Simulation summary

## tetragonal Zr2SnCGe2 (I-4m2), (001) biaxial strain, ε = -1.5%
DFT-PBE results
remark: doubtful
elastic strain energy: 2.170 meV atom⁻¹

## ordered GaTe0.5Se0.25S0.25, atomically thin sheet, -1% uniaxial strain along the shortest lattice vector
DFT-PBEsol results
elastic strain energy: 0.787 meV atom⁻¹
σ2D (uniaxial, tensile positive): -0.687 N/m

## NaCl-type lanthanum nitride, +2.4% [001] uniaxial strain, lateral dimensions fixed
DFT (LDA) results
elastic strain energy: 6.831 meV atom⁻¹
σ (uniaxial, tension positive): 5.170 GPa

## Sn2Pb3Si3 (R3m), -2% biaxial strain in the (0001) plane
DFT-PBE results
elastic strain energy: 7.201 meV atom⁻¹
mean in-plane normal stress in the tension-positive convention: -1.810 GPa